First-principles data

Crystal; Space group; System; Theory; Calculated band gap Eg [eV]
tetragonal HgK2SiTe4; I-42m; uniaxially strained by +0.75% along [001]; PBE0; 2.3